Ga₄Al₃N₅As₂ [Cm, No. 8]
functional: PBEsol
density of states within about 0.4 eV of the Fermi level: 0.102 states/eV per atom

SbSO [I4/mmm, No. 139]
functional: r2SCAN
density of states within about 0.4 eV of the Fermi level: 0.088 states/eV per atom
highest zone-centre vibration of the computed cell: 522.9 cm⁻¹

Ce₄Mn₄SiGe₃ [I4mm, No. 107], under 15 GPa pressure
functional: HSE06
density of states within about 0.4 eV of the Fermi level: 0.667 states/eV per atom

calcium magnesium silver selenide CaMgAg₄Se₈ [I-4, No. 82]
functional: r2SCAN+SOC
remark: doubtful: the average over energy may be far from the value at the Fermi level itself, and can even change the other way
density of states within about 0.4 eV of the Fermi level: 0.291 states/eV per atom

lanthanum bismuth oxide La₆BiO₁₂ [R-3, No. 148]
functional: optB88-vdW
density of states within about 0.4 eV of the Fermi level: 0.887 states/eV per atom

hafnium scandium indium nitride Hf₆ScInN₂ [Amm2, No. 38]
functional: TM
density of states within about 0.4 eV of the Fermi level: 0.621 states/eV per atom

Li3Hf2ZrSe6 [P-31m]
functional: PBEsol
density of states within about 0.4 eV of the Fermi level: 0.366 states/eV per atom
shear modulus (Hill average): 40.46 GPa
Young's modulus (Hill average): 98.48 GPa
highest zone-centre vibration of the computed cell: 325.1 cm⁻¹
energy of mixing from LiZrSe2 and LiHfSe2 in the P-3m1 structure: -1.538 meV/atom
Poisson's ratio (Hill average): 0.217

niobium nickel aluminum germanide Nb₂Ni₄Al₃Ge₃ [I4/mmm, No. 139], under 5 GPa pressure
functional: PBEsol
density of states within about 0.4 eV of the Fermi level: 0.359 states/eV per atom